DFT results

Calculations on tetragonal MgTi₂Pt₂ [P4/mbm] with r2SCAN meta-GGA yield an average partial charge on magnesium by Bader partitioning of 1.43 e, an average partial charge on titanium by Bader partitioning of 1.48 e and an average partial charge on platinum by Bader partitioning of -2.18 e.
Calculations on monoclinic Y₈CuZn₂ [C2/m] with r2SCAN meta-GGA yield an elastic stiffness C44 of 38.7 GPa, an elastic stiffness C55 of 8.2 GPa, an elastic stiffness C66 of 36.1 GPa, an elastic stiffness C15 of 0.1 GPa, an elastic stiffness C25 of 1.7 GPa and an elastic stiffness C35 of -6.4 GPa.
Calculations on ThSe2Br2 [C2/m] with r²SCAN+rVV10 yield an electron band mass of 0.63 m0.
With r2SCAN meta-GGA, we obtain for La2Ir3AgAs4 [P-4m2] a formation energy per atom of -0.82 eV atom⁻¹.
With r2SCAN meta-GGA, we obtain for tetragonal Cu₃Ag₅ [P4mm] an average partial charge on copper by Bader partitioning of 0.07 e and an average partial charge on silver by Bader partitioning of -0.04 e.
Calculations on orthorhombic Na₂ScF₅ [Cmcm] with r2SCAN meta-GGA yield a calculated min. direct gap of 7.36 eV.
Calculations on orthorhombic ordered SrMg₀.₂₅Zn₀.₇₅ [Pmm2] with r2SCAN meta-GGA yield a mean atomic volume of 33.4 Å3/atom.
With r²SCAN+rVV10, we obtain for C16H12O5Zn [P2/c] an average partial charge on zinc by Bader partitioning of 1.44 e, an average partial charge on hydrogen by Bader partitioning of 0.16 e, an average partial charge on carbon by Bader partitioning of 0.19 e and an average partial charge on oxygen by Bader partitioning of -1.27 e.
With r2SCAN meta-GGA, we obtain for tetragonal W₂CoRh [P4/mmm] a Neel temperature of 396 K, a mean-field transition temperature TMF of 697 K, a Weiss constant θ of -973 K, a spin-wave bandwidth of 279 meV, a spin-wave velocity vsw (maximum) of 91 km s⁻¹ and a lowest magnon velocity of 71 km s⁻¹.
With r²SCAN+rVV10, we obtain for monoclinic Pb₂PdCl₆ [P2₁/c] an electron density-of-states effective mass of 9.5 m0, a conduction band effective density of states Nc at 300 K of 7.3e+20 per cm³, an energy offset of the second conduction band from the first of 0.00 eV, a hole effective mass of 4.7 m0, a valence-band density-of-states effective mass of 7.1 m0 and a hole effective density of states (Nv) at 300 K of 4.8e+20 per cm³.
With r2SCAN meta-GGA, we obtain for NbON [P1] a Pugh ratio (K/G) of 2.08, a longitudinal wave speed cL of 8.08 km s⁻¹, a transverse sound velocity of 4.38 km s⁻¹, a Debye sound velocity vD of 4.88 km s⁻¹, a ΘD of 659 K and a κ_min of 1.9 W/m·K.
Calculations on Cu2HgSnTe2S2 [Fmm2] with r²SCAN+rVV10 yield a real part of the dielectric function at 633 nm of 9.3 and an Im(ε) at 633 nm of 6.0.
With r2SCAN meta-GGA, we obtain for orthorhombic Ti₃Zn₂Ga [Cmmm] a bulk resistivity times mean free path along the axis where the product is largest of 23.4 ×10⁻¹⁶ Ω m².
With r2SCAN meta-GGA, we obtain for monoclinic ordered SrAu₃In₀.₅Ga₀.₅ [C2/m] a R(450 nm) of 67 %, a R(550 nm) of 61 %, a R(633 nm) of 68 % and a R(650 nm) of 70 %.
Calculations on tetragonal BaPd₂As [I4₁/amd] with r²SCAN+rVV10 yield a λ_dip (reflectance) of 500 nm and a minimum reflectance of the dip of 34 %.
With r2SCAN meta-GGA, we obtain for Ag3Au2Zn3 [Pmmm] a λ_dip (reflectance) of 550 nm and a minimum reflectance of the dip of 71 %.